With r²SCAN+rVV10, we obtain for monoclinic Sn2MoS6 (C2/m) a total magnetic moment per atom of 0.2 μB per atom. With r²SCAN+rVV10, we obtain for monoclinic RePt2SnS8 (Cm) a total magnetic moment per atom of 0.2 μB per atom. Calculations on NiCoAl (F-43m) with DFT-PBE (remark: doubtful) yield a total magnetic moment per atom of 0.4 μB per atom. With DFT-PBE, we obtain for orthorhombic VSr2Si3 (Fddd) a total magnetic moment per atom of 0.0 μB per atom. Calculations on Cu3Au-type PtNi3 with DFT-r2SCAN yield a total magnetic moment per atom of 0.7 μB per atom. When it is measured, the saturation moment per atom is 0.415 μB (Cu3Au type, 0 K, ordered state). With DFT-PBE, we obtain for hexagonal AgCo (P6_3/mmc) (at the lattice parameters of CoPd) a total magnetic moment per atom of 0.8 μB per atom. With TPSS, we obtain for Fe2CoNi (P4/mmm) (+1% biaxial strain in the (100) plane, other dimensions held) a total magnetic moment per atom of 2.0 μB per atom. Calculations on orthorhombic vanadium(IV) oxide (Pmc2_1) (+1.5% (001) biaxial strain) with DFT (LDA) (remark: not the ground state) yield a total magnetic moment per atom of 0.0 μB per atom.